Simulation summary

DFT-r2SCAN gives Li on Zn's site next to Si on Zn's site in wurtzite ZnO in P63mc (charge +1, Cs symmetry, local vibrational mode: the 7th highest of 8 found about its light atoms, in a phonon gap) (remark: its lab check passed, but had no case like this; further local modes may be missing) a vibrational frequency in the harmonic approximation of 334 1/cm and a harmonic frequency ω with an O atom 1.66 Å away from the defect's Si labeled as ¹⁸O instead of ¹⁶O of 333 1/cm.

optB86b-vdW on r2SCAN geometries predicts that vacancy-assisted Sn migration in AlNi in Pm-3m (starting from an Sn_Ni–V_Ni pair, whose minimum-energy arrangement puts Sn on the Al sublattice) (remark: the same calculation in r2SCAN missed its lab check; an upper bound) has an extrinsic diffusion activation energy (fixed vacancy concentration) of 1.81 eV.